{"formula": "Ca2CdAg", "sg": "P4/mmm", "xc": "MS-B86bl", "N(E) within ~0.4 eV of E_F [states/eV per atom]": 0.686}
{"formula": "MnScLi2S4", "sg": "P2/m", "xc": "AM05", "N(E) within ~0.4 eV of E_F [states/eV per atom]": 0.234, "degree of spin polarisation around E_F [%]": 83.13, "maximum local spin moment [μB]": 3.671}